{"compound": "LuAlH4F2", "space_group": "I4/mmm, no. 139", "method": "DFT (r2SCAN)", "conduction-band effective mass [m0]": 0.70}
{"compound": "Mn2Rh3P", "space_group": "P-3m1", "method": "PET-OMat-S (machine-learned potential)", "ΔHf [eV/atom]": -0.29}
{"compound": "Nb3MoRu2", "space_group": "P4/mmm, no. 123", "system": "ε_[001] = +0.75%, uniaxial", "method": "DFT-PBEsol", "ΔE vs. the undeformed cell [meV per atom]": 0.650, "tension-positive uniaxial stress [GPa]": 2.065}
{"compound": "C5H5BrIN", "space_group": "P2_1/m, no. 11", "method": "PET-MAD-S 1.6+D3(BJ) (machine-learned potential)", "G_Hill [GPa]": 4.26, "isotropic Young's modulus in the Voigt–Reuss–Hill (VRH) scheme [GPa]": 11.37, "isotropic Poisson ratio (VRH)": 0.335}
{"compound": "Co3Cu3Al2", "space_group": "Amm2, no. 38", "method": "DFT-PBEsol", "net magnetization [Bohr magnetons per atom]": 0.28}
{"compound": "Mn4Co3Pd", "space_group": "P4/mmm", "method": "DFT-PBEsol", "ΔHf [eV/atom]": 0.02}
{"compound": "V4NiGaC2", "space_group": "P-6m2", "method": "rSCAN", "ΔHf [eV/atom]": -0.50}
{"compound": "Cd3Zn4S3Se4", "space_group": "R3m, no. 160", "method": "MACE-MPA-0 (machine-learned potential)", "ΔHf [eV/atom]": -0.46}
{"compound": "K2TeBr4I2", "space_group": "C2/m, no. 12", "method": "revTPSS", "remark": "doubtful: it includes the strain energy of another functional's geometry", "ΔHf [eV/atom]": -1.05}
{"compound": "C6H6N4O2", "space_group": "P-1, no. 2", "method": "SCAN+rVV10", "calculated band gap [eV]": 2.69}
{"compound": "In2ScB2N5", "space_group": "R3m, no. 160", "method": "MS0", "calculated band gap [eV]": 1.12}
{"compound": "zirconium molybdate", "space_group": "P-3m1, no. 164", "system": "ε_[11-20] = -2%, uniaxial", "method": "DFT (LDA)", "calculated band gap [eV]": 2.90}
{"compound": "Pb4GaTaO8", "space_group": "Cmmm, no. 65", "method": "DFT (r2SCAN)", "longest Pb bond length in the first coordination shell [angstrom]": 2.789}
{"compound": "Ir4Bi4TeS3", "space_group": "R3, no. 146", "method": "DFT (LDA)", "ΔHf [eV/atom]": -0.32}
{"compound": "Sc6Sn2As", "space_group": "P-62m, no. 189", "method": "DFT-PBEsol", "mean atomic volume [Å3/atom]": 21.6}
{"compound": "BaNaSeF", "space_group": "P4/nmm, no. 129", "method": "DFT (r2SCAN)", "mean atomic volume [Å3/atom]": 24.2}
{"compound": "RhCo3Ag3Au", "space_group": "P-4m2, no. 115", "method": "DFT-PBEsol", "power reflection coefficient at 589 nm [%]": 66.46, "n(589 nm)": 2.249, "k (589 nm)": 4.033, "n(193 nm)": 1.226, "k (193 nm)": 1.516}
{"compound": "Zr4MoN5", "space_group": "R-3m", "method": "MACE-MPA-0 (machine-learned potential)", "G_Hill [GPa]": 100.5, "isotropic Young's modulus in the Voigt–Reuss–Hill (VRH) scheme [GPa]": 264.4, "elastic modulus C11 [GPa]": 375.5, "elastic modulus C12 [GPa]": 170.7, "elastic modulus C13 [GPa]": 184.1, "elastic modulus C33 [GPa]": 319.1}
{"compound": "anticotunnite lithium oxide", "system": "(100) plane strained biaxially by -3%", "method": "GLLB-SC", "remark": "doubtful", "mh* (harmonic average over directions) [m0]": 1.657}
{"compound": "ZnAl2Te4", "space_group": "P-42m", "method": "DFT (r2SCAN)", "G_Hill [GPa]": 23.04, "isotropic Young's modulus in the Voigt–Reuss–Hill (VRH) scheme [GPa]": 57.65, "elastic modulus C11 [GPa]": 58.55, "elastic modulus C12 [GPa]": 33.24, "elastic modulus C13 [GPa]": 26.64}
{"compound": "IrNi3Cu3Al", "space_group": "R3m, no. 160", "method": "PET-OMat-S (machine-learned potential)", "remark": "without LO-TO splitting", "highest phonon wavenumber at q = 0 (without LO–TO splitting) [1/cm]": 326}
{"compound": "Ba2La2Cu2Se3S3", "space_group": "Pm", "system": "+1.5% biaxial strain in the (001) plane", "method": "PET-MAD-S 1.6+D3(BJ) (machine-learned potential)", "mean atomic volume [Å3/atom]": 27.9}
{"compound": "Lu2AlNbO7", "space_group": "Cm", "method": "MACE-MPA-0 (machine-learned potential)", "ΔHf [eV/atom]": -3.37}
{"compound": "SrHOBr", "space_group": "P6_3mc, no. 186", "method": "DFT (r2SCAN)", "mean atomic volume [Å3/atom]": 20.2}
{"compound": "C10H10AgN2S8", "space_group": "P-1, no. 2", "method": "rVV10", "mean atomic volume [Å3/atom]": 13.1}
{"compound": "Ba5Ga", "space_group": "P4/mmm, no. 123", "method": "PET-OMat-S (machine-learned potential)", "K0 [GPa]": 11}
{"compound": "Pt3PdNi4", "space_group": "Pmm2, no. 25", "method": "AM05", "remark": "doubtful: it includes the strain energy of another functional's geometry", "ΔHf [eV/atom]": -0.01}
{"compound": "Cd2InSn", "space_group": "P2_1/m, no. 11", "method": "DFT-PBEsol", "mean bond length between the Cd site and its 11 nearest neighbours [angstrom]": 3.208}
{"compound": "MnCdNi2", "space_group": "I4/mmm", "system": "on the lattice of MnCdAl2", "method": "HSE12s", "net magnetization [Bohr magnetons per atom]": 0.49}
{"compound": "ZnVO3", "space_group": "C2/c, no. 15", "system": "alternating spin-up and spin-down (001) planes", "method": "SOGGA", "remark": "doubtful: it includes the strain energy of another functional's geometry", "ΔE with respect to the FM-initialized state [meV per V atom]": 80.02}
{"compound": "FePbGe", "space_group": "Pbcm", "method": "DFT-PBEsol", "DOS near EF (about ±0.4 eV) [states/eV per atom]": 0.737, "spin polarization near the Fermi level [%]": -27.74, "maximum atom-resolved spin moment [Bohr magnetons]": 1.697, "total-energy difference E − E(ordered Ima2) [meV per atom]": -61.25}
{"compound": "PuPt5", "space_group": "R3m, no. 160", "method": "PET-OMat-S (machine-learned potential)", "mean atomic volume [Å3/atom]": 17.7}